Simulation summary

compound, system, theory, remark, forward activation barrier from the adsorbed reactant [eV]
elementary step Ru(acac)2(CO)2* → Ru(CH3C(O)CHC(CH2)O)(acac)(CO)2* + H* on Ru(0001) with 12.6 Si nm⁻² preadsorbed, "1.59 nm² cell, acac: acetylacetonate", rev-vdW-DF2, this method missed its lab check on clean surfaces' barriers; the surface itself rearranges; an adsorbed state may be short-lived; the layer has a lower arrangement that the search missed; the search may have missed a lower arrangement of the layer; DFT didn't follow the whole path, 0.83